Simulation summary

Calculations on Fe incorporated on the In sublattice in indium phosphide (InP) (charge -1, spin 2, about D2d symmetry, nucleus: P with 1 Fe at 2.43 Å and 3 In at 2.54 to 2.55 Å, 2.43 Å from the atom with the most spin, mean of 4 alike) with HSE06 (remark: the isotropic part lacks core polarization) yield a weakest principal phosphorus-31 hyperfine coupling of 22.0 MHz, a ³¹P principal hyperfine coupling constant (intermediate in magnitude) of 22.6 MHz and a ³¹P principal hyperfine coupling constant (largest in magnitude) of 25.6 MHz. Calculations on a complex of Cd incorporated on the Ga sublattice and a P vacancy defect in gallium phosphide (GaP) (charge +1, spin 1/2, about Cs symmetry, nucleus: P with 4 Ga at 2.36 to 2.37 Å, 5.8 Å from the atom with the most spin, mean of 2 alike) with HSE06 (remark: this charge is never the stable one; the isotropic part lacks core polarization) yield a weakest principal phosphorus-31 hyperfine coupling of 12.6 MHz, a ³¹P principal hyperfine coupling constant (intermediate in magnitude) of 13.0 MHz and a ³¹P principal hyperfine coupling constant (largest in magnitude) of 17.5 MHz.